Computed values

r²SCAN run on C1 Hf1 N2 Ti3 [No. 44] finished: density = 7.281 g cm⁻³, mean nearest-neighbor separation = 2.103 Å, unit cell dimension a = 4.308 Å, lattice constant b = 4.424 Å, lattice parameter c = 8.666 Å, first-shell ⟨d⟩ at the Ti site = 2.165 Å
r²SCAN run on Al1 N4 Y3 [No. 160] finished: density = 4.450 g cm⁻³, mean nearest-neighbor separation = 2.125 Å, unit cell dimension a = 3.572 Å, lattice parameter c = 35.43 Å, average distance from the Y site to its 4 nearest neighbors = 2.242 Å
r²SCAN run on Hf1 In2 N3 [No. 164] finished: density = 9.890 g cm⁻³, mean nearest-neighbor separation = 2.296 Å, unit cell dimension a = 3.254 Å, lattice parameter c = 8.244 Å, average distance from the In site to its 6 nearest neighbors = 2.355 Å
r²SCAN run on Ba1 N6 [No. 70] finished: density = 3.047 g cm⁻³, mean nearest-neighbor separation = 1.412 Å, unit cell dimension a = 6.358 Å, lattice constant b = 12.17 Å, average distance from the Ba site to its 8 nearest neighbors = 2.864 Å [observed: Ba1 N6 (P21/m): density 3.22 g/cm³]
r²SCAN run on VRh [Pm-3m] finished: density = 9.172 g cm⁻³, mean nearest-neighbor separation = 2.625 Å, unit cell dimension a = 3.031 Å, average distance from the V site to its 8 nearest neighbors = 2.625 Å
GGA-PBEsol run on N6 Pb3 W2 [No. 139] finished: density = 10.72 g cm⁻³, mean nearest-neighbor separation = 2.138 Å, unit cell dimension a = 3.932 Å, lattice parameter c = 21.50 Å, first-shell ⟨d⟩ at the Pb site = 2.701 Å
r²SCAN run on FeGaPb [F-43m] (remark: not the ground state) finished: density = 8.995 g cm⁻³, mean nearest-neighbor separation = 2.712 Å, unit cell dimension a = 6.263 Å, average distance from the Pb site to its 4 nearest neighbors = 2.712 Å
r²SCAN run on Ba1 Ca2 Sr1 Zn1 [No. 123] finished: density = 2.732 g cm⁻³, mean nearest-neighbor separation = 3.274 Å, unit cell dimension a = 6.000 Å, lattice parameter c = 6.254 Å, average distance from the Zn site to its 6 nearest neighbors = 3.042 Å
HSE run on F6 K1 Nb1 [No. 225] finished: density = 2.152 g cm⁻³, mean nearest-neighbor separation = 1.992 Å, unit cell dimension a = 9.122 Å, average distance from the K site to its 6 nearest neighbors = 2.665 Å
GGA-PBEsol run on Mn1 Pb2 Sc3 [No. 164] finished: density = 7.873 g cm⁻³, mean nearest-neighbor separation = 2.943 Å, unit cell dimension a = 4.931 Å, lattice parameter c = 6.052 Å, average bond length from Sc to its 11 closest atoms = 3.139 Å, average bond length from Mn to its 11 closest atoms = 3.134 Å
r²SCAN run on Co1 Mg1 Ru1 Ta1 [No. 216] finished: density = 10.66 g cm⁻³, mean nearest-neighbor separation = 2.643 Å, unit cell dimension a = 6.105 Å, average distance from the Mg site to its 8 nearest neighbors = 2.643 Å
r²SCAN run on O12 Pb1 Sr4 Zr3 [No. 229] finished: density = 5.882 g cm⁻³, mean nearest-neighbor separation = 2.242 Å, unit cell dimension a = 8.329 Å, average distance from the Sr site to its 12 nearest neighbors = 2.945 Å